DFT results

## ligand exchange reaction [VO(H₂O)₅]²⁺ + NH₃ → [VO(NH₃)(H₂O)₄]²⁺ + H₂O in water
ωB97M-V/SMD//B3LYP-D4 with 12 explicit outer waters results
remark: this method missed its lab check; the method's mean absolute error on like measurements is 1.8 log units; a structure keeps a stray imaginary mode
log K for binding at 25 °C: 5.5
standard Gibbs free energy of reaction at 25 °C: -31.5 kJ mol⁻¹

## the aqueous equilibrium [Ru(H2O)6]³⁺ + CO3²⁻ ⇌ [Ru(HCO3)(OH)(H2O)4]⁺ + H2O, ligand, in any protonation state: carbonate
r²SCAN-D4/SMD//B3LYP-D4 with 12 explicit outer waters results
remark: the same calculation in ωB97M-V/SMD missed its lab check; the method's mean absolute error on like measurements is 1.9 log units
log K for binding at 25 °C: 14.6

## the aqueous equilibrium [Sc(H2O)7]³⁺ + HPO4²⁻ ⇌ [Sc(HPO4)(H2O)5]⁺ + 2 H2O, ligand, in any protonation state: phosphate
ωB97M-V/C-PCM//B3LYP-D4 with no outer waters results
remark: the same calculation in ωB97M-V/SMD missed its lab check
log K for binding at 25 °C: 37.6

## the aqueous equilibrium [Mg(H2O)6]²⁺ + C2H3O2⁻ ⇌ [Mg(C2H3O2)(H2O)5]⁺ + H2O, ligand, in any protonation state: acetate
LC-ωPBE-D3(BJ)/SMD//B3LYP-D4 with no outer waters results
remark: the same calculation in ωB97M-V/SMD missed its lab check; the method's mean absolute error on like measurements is 8.8 log units
log K for binding at 25 °C: 6.2

## the aqueous equilibrium [Co(NH3)4(H2O)2]²⁺ + NH3 ⇌ [Co(NH3)5(H2O)]²⁺ + H2O
ωB97M-V/SMD//B3LYP-D4 with 12 explicit outer waters results
remark: this method missed its lab check; the method's mean absolute error on like measurements is 1.8 log units
log K for binding at 25 °C: 0.7
standard Gibbs free energy of reaction at 25 °C: -4.1 kJ mol⁻¹

## complex formation step NH₃ + [Cr(NH₃)₄(H₂O)₂]³⁺ ⇌ [Cr(NH₃)₅(H₂O)]³⁺ + H₂O in aqueous medium
LC-ωPBE-D3(BJ)/SMD//B3LYP-D4 with no outer waters results
remark: the same calculation in ωB97M-V/SMD missed its lab check; the method's mean absolute error on like measurements is 8.8 log units
log K for binding at 25 °C: 6.8

## the aqueous equilibrium [Mn(H2O)6]³⁺ + HO2⁻ ⇌ [Mn(HO2)(H2O)5]²⁺ + H2O, ligand, in any protonation state: peroxide
LC-ωPBE-D3(BJ)/SMD//B3LYP-D4 with no outer waters results
remark: the same calculation in ωB97M-V/SMD missed its lab check; the method's mean absolute error on like measurements is 8.8 log units; spin-contaminated
log K for binding at 25 °C: 33.0

## [Sn(H₂O)₅]²⁺ + H₃SiO₄⁻ = [Sn(H₃SiO₄)(H₂O)₄]⁺ + H₂O (aqueous), ligand, in any protonation state: silicate
DLPNO-CCSD(T)/CBS//B3LYP-D4 plus ωB97M-V/SMD solvation with no outer waters results
remark: the same calculation in ωB97M-V/SMD missed its lab check; the method's mean absolute error on like measurements is 9.5 log units
log K for binding at 25 °C: 16.9

## [CuF(H₂O)₅]+ + F- = [CuF₂(H₂O)₄] + H₂O (aqueous)
PBE0-D3(BJ)/SMD//B3LYP-D4 with no outer waters results
remark: the same calculation in ωB97M-V/SMD missed its lab check; the method's mean absolute error on like measurements is 8.8 log units
log K for binding at 25 °C: 13.0

## ligand exchange [TiCl(H₂O)₅]³⁺ + Cl⁻ → [TiCl₂(H₂O)₄]²⁺ + H₂O in water
ωB97M-V/SMD//B3LYP-D4 with 12 explicit outer waters results
remark: this method missed its lab check; the method's mean absolute error on like measurements is 1.8 log units
log K for binding at 25 °C: -4.9
standard Gibbs free energy of reaction at 25 °C: 27.9 kJ mol⁻¹

## the aqueous equilibrium [ScF3(H2O)3] + F⁻ ⇌ [ScF4(H2O)2]⁻ + H2O
ωB97M-V/C-PCM//B3LYP-D4 with no outer waters results
remark: the same calculation in ωB97M-V/SMD missed its lab check
log K for binding at 25 °C: 15.9

## aqueous complexation reaction [Bi(H₂O)₈]³⁺ + C₆H₄N₃⁻ = [Bi(C₆H₅N₃)(OH)(H₂O)₆]²⁺ + H₂O, ligand, in any protonation state: benzotriazole
r²SCAN-D4/SMD//B3LYP-D4 with 12 explicit outer waters results
remark: the same calculation in ωB97M-V/SMD missed its lab check; the method's mean absolute error on like measurements is 1.9 log units
log K for binding at 25 °C: 4.5